Simulation summary

tetragonal SrPbSeIF (P4/nmm, tetragonal) by HSE06 with spin-orbit coupling -> computed E_gap 1.00 eV
Sr4Pb4FeGa3V4O24 (P-43m) by HSE06 -> computed E_gap 2.49 eV
Ba2C3 (C2/m) by HSE06 -> computed E_gap 0.77 eV
triclinic EuIn15Te7Se16I (P1, triclinic) by HSE06 -> computed E_gap 1.84 eV
TbCoGe2 (Cmcm) by r²SCAN (remark: 4f levels left out) -> computed E_gap 0.00 eV
hexagonal Ir3B (P63/mmc, hexagonal) by r²SCAN -> computed E_gap 0.00 eV
tetragonal BaBr2F8 (I-4, tetragonal) by DD-r²SCANH with spin-orbit coupling -> computed E_gap 7.70 eV
tetragonal Cu16Zn8Ge7RuS32 (P-4, tetragonal) by r²SCANh -> computed E_gap 1.38 eV
NaCoMnO4 (Pmmn) by HSE06 -> computed E_gap 3.45 eV
monoclinic GdAl23Si6O48 (Pm, monoclinic) by HSE06 -> computed E_gap 6.38 eV
orthorhombic ScAlGeO5 (Pbam, orthorhombic) by r²SCAN -> computed E_gap 4.39 eV
orthorhombic Sr3SnSeS3 (Pmn21, orthorhombic) by HSE06 -> computed E_gap 0.82 eV